First-principles data

* α-cristobalite SiO$_{2}$(101) slab terminated by 4.9 single Si–OH groups per nm² of surface, etch step (*NH)SiF2(CH3) + HCl(g) → *NH2 + SiClF2(CH3)(g) (HCl breaking the last Si-N back bond), cell area 1.63 nm²: r²SCAN+rVV10 (remark: the saddle covers only a later part of the step) Si-Cl distance at the transition state (a bond that the reaction forms) 2.16 Å, N-H distance at the transition state (a bond that the reaction forms) 1.02 Å, scissile Cl–H bond length in the transition structure 2.39 Å, scissile Si–N bond length in the transition structure 2.09 Å
* Si0.5Ge0.5(100)-(2×1), with one Cl on each dimer atom, etch step (*Ge)2(*GeCl)SiCl + Cl(g) → (*Ge)2SiCl2 + *GeCl• (Cl• breaking the Si-Ge dimer bond, from the Si side), at a site where one Si atom starts bonded to Cl at 2.04, Ge at 2.38, Ge at 2.39, Ge at 2.46 Å, 1.22 nm² cell: r²SCAN+rVV10 (remark: its electronic state is in doubt; one random arrangement of the alloy) interatomic Si-Cl distance in the activated complex (bond made by the reaction) 2.10 Å, r(Si-Ge) at the TS, bond broken 2.66 Å, lower bound on the magnitude of the transition-state imaginary frequency 52 cm⁻¹
* H-terminated Si(100)-(2×1), one H per dimer atom, etch step (*Si)SiCl3 + Cl(g) → *Si• + SiCl4(g) (Cl• breaking the last Si-Si back bond; once the site has reacted with 2 HCl), 1.18 nm² supercell: r²SCAN+rVV10 interatomic Si-Cl distance in the activated complex (bond made by the reaction) 2.87 Å, Si-Si distance at the transition state, a bond that the reaction breaks 2.45 Å, lower bound on the magnitude of the transition-state imaginary frequency 194 cm⁻¹